First-principles data

* Fe3Ni20B6 (Fm-3m), neutral interstitial oxygen, 29-atom cell, from the pure elements: PBEsol formation energy E_f 2.27 eV